## triclinic Sc6Ge2PS3 (P-1, No. 2), point defect O_S (site 1 of 2), 1/9 substitution
HSE06 results
remark: doubtful: it includes the strain energy of another functional's geometry
substitution energy: -0.21 eV

## monoclinic ordered Hf0.75Ti0.25Se1.5Te0.5 (P2/m, No. 10), point defect I_Se (next to 3 Hf), 1/24 substitution
SCAN+rVV10 results
remark: doubtful: it includes the strain energy of another functional's geometry
substitution energy: 0.42 eV

## tetragonal MoPd6Zn (P4/mmm, No. 123), point defect Nb_Mo, 1/4 substitution
HSE06 results
substitution energy: -2.22 eV

## orthorhombic Na2AuSb (Cmcm, No. 63), point defect P_Sb, 1/8 substitution
PET-OMat-S (machine-learned potential) results
substitution energy: -0.01 eV

## alpha-RbN₃, potassium dopant on a rubidium site, 1 in 8
vdW-DF2 results
substitution energy: -0.01 eV

## orthorhombic Fe2AgS3 (Cmce, No. 64), point defect Zn_Ag, 1/4 substitution
r²SCAN+rVV10 results
substitution energy: -0.75 eV

## orthorhombic Sr5Ga2Bi (Fmmm, No. 69), point defect Al_Ga, 1/8 substitution
HSE06 results
substitution energy: 0.51 eV

## chalcopyrite CuAlTe2, point defect Mo_Cu, 1/8 substitution
SevenNet-0 (machine-learned potential) results
substitution energy: 2.25 eV